scalar-relativistic LDA run on an isolated pair of neutral Ni and Os atoms, lowest electronic state found, classical scattering by the repulsive part of the potential, by centre-of-mass energy (remark: not checked against measurements) finished: momentum-transfer cross section (at 100 eV) = 4.00 Å², momentum-transfer cross section (at 300 eV) = 2.67 Å², momentum-transfer cross section (at 1000 eV) = 1.58 Å², momentum-transfer cross section (at 3000 eV) = 0.893 Å²
scalar-relativistic LDA run on free pair of neutral nickel and tantalum atoms, lowest-energy state found, classical scattering from the repulsive branch, as a function of c.m. collision energy (remark: not checked against measurements) finished: momentum-transfer cross section (at 100 eV) = 3.91 Å², momentum-transfer cross section (at 300 eV) = 2.61 Å², momentum-transfer cross section (at 1000 eV) = 1.55 Å², momentum-transfer cross section (at 3000 eV) = 0.872 Å²
scalar-relativistic CCSD(T) run on an isolated pair of neutral C and Na atoms, lowest electronic state found, classical scattering by the repulsive part of the potential, by centre-of-mass energy (remark: not checked against measurements) finished: momentum-transfer cross section (at 100 eV) = 1.53 Å², momentum-transfer cross section (at 300 eV) = 0.775 Å², momentum-transfer cross section (at 1000 eV) = 0.315 Å², momentum-transfer cross section (at 3000 eV) = 0.106 Å²
scalar-relativistic PBE0 run on free pair of neutral calcium and rubidium atoms, lowest-energy state found, classical scattering from the repulsive branch, as a function of c.m. collision energy (remark: not checked against measurements) finished: momentum-transfer cross section (at 100 eV) = 4.51 Å², momentum-transfer cross section (at 300 eV) = 2.57 Å², momentum-transfer cross section (at 1000 eV) = 1.24 Å², momentum-transfer cross section (at 3000 eV) = 0.595 Å²
scalar-relativistic PBE0 run on free pair of neutral rubidium and rhodium atoms, lowest-energy state found, classical scattering from the repulsive branch, as a function of c.m. collision energy (remark: not checked against measurements) finished: momentum-transfer cross section (at 100 eV) = 4.58 Å², momentum-transfer cross section (at 300 eV) = 3.00 Å², momentum-transfer cross section (at 1000 eV) = 1.70 Å², momentum-transfer cross section (at 3000 eV) = 0.884 Å²
scalar-relativistic LDA run on an isolated pair of neutral Ni and Kr atoms, lowest electronic state found, classical scattering by the repulsive part of the potential, by centre-of-mass energy (remark: not checked against measurements) finished: momentum-transfer cross section (at 100 eV) = 3.64 Å², momentum-transfer cross section (at 300 eV) = 2.33 Å², momentum-transfer cross section (at 1000 eV) = 1.32 Å², momentum-transfer cross section (at 3000 eV) = 0.676 Å²
scalar-relativistic r2SCAN run on free pair of neutral nitrogen and lead atoms, lowest-energy state found, classical scattering from the repulsive branch, as a function of c.m. collision energy (remark: not checked against measurements) finished: momentum-transfer cross section (at 100 eV) = 3.19 Å², momentum-transfer cross section (at 300 eV) = 1.90 Å², momentum-transfer cross section (at 1000 eV) = 0.960 Å², momentum-transfer cross section (at 3000 eV) = 0.454 Å²
scalar-relativistic CCSD(T) run on free pair of neutral fluorine and iron atoms, lowest-energy state found, classical scattering from the repulsive branch, as a function of c.m. collision energy (remark: not checked against measurements) finished: momentum-transfer cross section (at 100 eV) = 2.20 Å², momentum-transfer cross section (at 300 eV) = 1.24 Å², momentum-transfer cross section (at 1000 eV) = 0.620 Å², momentum-transfer cross section (at 3000 eV) = 0.277 Å²
scalar-relativistic CCSD(T) run on an isolated pair of neutral Pd and Os atoms, lowest electronic state found, classical scattering by the repulsive part of the potential, by centre-of-mass energy (remark: not checked against measurements; less sure, as one determinant describes the pair poorly) finished: momentum-transfer cross section (at 100 eV) = 4.99 Å²
scalar-relativistic MP2 run on an isolated pair of neutral Au atoms, lowest electronic state found, classical scattering by the repulsive part of the potential, by centre-of-mass energy (remark: not checked against measurements) finished: momentum-transfer cross section (at 100 eV) = 5.94 Å², momentum-transfer cross section (at 300 eV) = 3.98 Å²
scalar-relativistic LDA run on isolated W⁰–W⁰ atom pair, lowest-energy state found, classical scattering from the repulsive branch, as a function of c.m. collision energy (remark: not checked against measurements) finished: momentum-transfer cross section (at 100 eV) = 4.86 Å², momentum-transfer cross section (at 300 eV) = 3.41 Å², momentum-transfer cross section (at 1000 eV) = 2.11 Å², momentum-transfer cross section (at 3000 eV) = 1.26 Å²
scalar-relativistic LDA run on an isolated pair of neutral F and Tc atoms, lowest electronic state found, classical scattering by the repulsive part of the potential, by centre-of-mass energy (remark: not checked against measurements) finished: momentum-transfer cross section (at 100 eV) = 2.61 Å², momentum-transfer cross section (at 300 eV) = 1.62 Å², momentum-transfer cross section (at 1000 eV) = 0.851 Å², momentum-transfer cross section (at 3000 eV) = 0.392 Å²
scalar-relativistic MP2 run on free pair of neutral cobalt and germanium atoms, lowest-energy state found, classical scattering from the repulsive branch, as a function of c.m. collision energy (remark: not checked against measurements; less sure, as one determinant describes the pair poorly; far from CCSD(T), as second order isn't enough) finished: momentum-transfer cross section (at 100 eV) = 3.51 Å²
scalar-relativistic CCSD(T) run on free pair of neutral neon and cadmium atoms, lowest-energy state found, classical scattering from the repulsive branch, as a function of c.m. collision energy (remark: not checked against measurements) finished: momentum-transfer cross section (at 100 eV) = 3.45 Å², momentum-transfer cross section (at 300 eV) = 1.99 Å², momentum-transfer cross section (at 1000 eV) = 0.980 Å², momentum-transfer cross section (at 3000 eV) = 0.459 Å²
scalar-relativistic Hartree-Fock run on free pair of neutral phosphorus and potassium atoms, lowest-energy state found, classical scattering from the repulsive branch, as a function of c.m. collision energy (remark: not checked against measurements) finished: momentum-transfer cross section (at 100 eV) = 3.47 Å², momentum-transfer cross section (at 300 eV) = 1.93 Å², momentum-transfer cross section (at 1000 eV) = 0.820 Å², momentum-transfer cross section (at 3000 eV) = 0.352 Å²
scalar-relativistic MP2 run on free pair of neutral bromine and lutetium atoms, lowest-energy state found, classical scattering from the repulsive branch, as a function of c.m. collision energy (remark: not checked against measurements; less sure, as one determinant describes the pair poorly) finished: momentum-transfer cross section (at 100 eV) = 4.90 Å², momentum-transfer cross section (at 300 eV) = 3.09 Å², momentum-transfer cross section (at 1000 eV) = 1.72 Å²
scalar-relativistic ωB97M-V run on an isolated pair of neutral Si and Xe atoms, lowest electronic state found, classical scattering by the repulsive part of the potential, by centre-of-mass energy (remark: not checked against measurements) finished: momentum-transfer cross section (at 100 eV) = 4.64 Å², momentum-transfer cross section (at 300 eV) = 2.61 Å², momentum-transfer cross section (at 1000 eV) = 1.29 Å², momentum-transfer cross section (at 3000 eV) = 0.608 Å²
scalar-relativistic LDA run on free pair of neutral iodine and thallium atoms, lowest-energy state found, classical scattering from the repulsive branch, as a function of c.m. collision energy (remark: not checked against measurements) finished: momentum-transfer cross section (at 100 eV) = 6.02 Å², momentum-transfer cross section (at 300 eV) = 3.98 Å², momentum-transfer cross section (at 1000 eV) = 2.33 Å², momentum-transfer cross section (at 3000 eV) = 1.30 Å²
scalar-relativistic ωB97M-V run on an isolated pair of neutral Ta and Au atoms, lowest electronic state found, classical scattering by the repulsive part of the potential, by centre-of-mass energy (remark: not checked against measurements) finished: momentum-transfer cross section (at 100 eV) = 5.43 Å², momentum-transfer cross section (at 300 eV) = 3.65 Å², momentum-transfer cross section (at 1000 eV) = 2.20 Å², momentum-transfer cross section (at 3000 eV) = 1.30 Å²
scalar-relativistic CCSD(T) run on free pair of neutral tin and tantalum atoms, lowest-energy state found, classical scattering from the repulsive branch, as a function of c.m. collision energy (remark: not checked against measurements; a point of its curve is missing; less sure, as one determinant describes the pair poorly) finished: momentum-transfer cross section (at 100 eV) = 5.56 Å²
scalar-relativistic r2SCAN run on free pair of neutral vanadium and cesium atoms, lowest-energy state found, classical scattering from the repulsive branch, as a function of c.m. collision energy (remark: not checked against measurements) finished: momentum-transfer cross section (at 100 eV) = 4.76 Å², momentum-transfer cross section (at 300 eV) = 2.90 Å², momentum-transfer cross section (at 1000 eV) = 1.50 Å², momentum-transfer cross section (at 3000 eV) = 0.775 Å²
scalar-relativistic Hartree-Fock run on free pair of neutral neon and iodine atoms, lowest-energy state found, classical scattering from the repulsive branch, as a function of c.m. collision energy (remark: not checked against measurements) finished: momentum-transfer cross section (at 100 eV) = 3.52 Å², momentum-transfer cross section (at 300 eV) = 2.15 Å², momentum-transfer cross section (at 1000 eV) = 1.05 Å², momentum-transfer cross section (at 3000 eV) = 0.490 Å²
scalar-relativistic MP2 run on free pair of neutral vanadium and copper atoms, lowest-energy state found, classical scattering from the repulsive branch, as a function of c.m. collision energy (remark: not checked against measurements; less sure, as one determinant describes the pair poorly) finished: momentum-transfer cross section (at 100 eV) = 3.17 Å², momentum-transfer cross section (at 300 eV) = 1.94 Å², momentum-transfer cross section (at 1000 eV) = 1.04 Å², momentum-transfer cross section (at 3000 eV) = 0.543 Å²
scalar-relativistic CCSD(T) run on free pair of neutral potassium and technetium atoms, lowest-energy state found, classical scattering from the repulsive branch, as a function of c.m. collision energy (remark: not checked against measurements; less sure, as one determinant describes the pair poorly) finished: momentum-transfer cross section (at 100 eV) = 3.99 Å², momentum-transfer cross section (at 300 eV) = 2.43 Å², momentum-transfer cross section (at 1000 eV) = 1.29 Å², momentum-transfer cross section (at 3000 eV) = 0.631 Å²